Calculated properties

ordered Mg$_{0.5}$Zn$_{0.25}$Cd$_{0.25}$Te (I$\bar{4}$) | PET-OMat-S+D3(BJ) (machine-learned potential) | MgZnTe$_2$–MgCdTe$_2$ mixing energy (I$\bar{4}$2d endmembers as reference): 1.374 meV atom⁻¹